PdY6Se3S2 (No. 12); DFT (r2SCAN); volume per atom 23.2 Å3/atom